Simulation summary

When Pb2CdNSb (P4/mmm) is calculated with PET-OMat-S (machine-learned potential), the cell volume per atom is 24.6 Å³/atom.